{"compound": "NbS2", "system": "2D sheet", "method": "PBE+D3(BJ)", "unit-cell edge length a [Å]": 3.311, "average nearest-neighbor distance [Å]": 2.472, "thickness d from the bottommost to the topmost atom [Å]": 3.134}
{"compound": "InGaSe2", "system": "2D sheet, bilayer, parallel stacking, Se over Ga", "method": "PBE+D3(BJ)", "unit-cell edge length a [Å]": 3.900, "average nearest-neighbor distance [Å]": 2.574, "thickness d from the bottommost to the topmost atom [Å]": 13.28, "interlayer separation d (center to center) [Å]": 8.159}